Simulation summary

Hf8Tl3PbC4 (Pmm2) by DFT-r2SCAN → resistivity at 300 K of a square wire 8 nm wide in r2SCAN 24.3 μΩ cm
Ca3Rh (#12) by DFT-r2SCAN → resistivity at 300 K of a square wire 8 nm wide in r2SCAN 38.8 μΩ cm